Crystal, Symmetry, Functional, Remark, Excess enthalpy over a mechanical mixture of P3̄m1 FrLi₃S₂ and P3̄m1 FrAg₃S₂ [meV atom⁻¹]
FrLiAg2S2, C2/m, PBE0, doubtful: it includes the strain energy of another functional's geometry, -19.19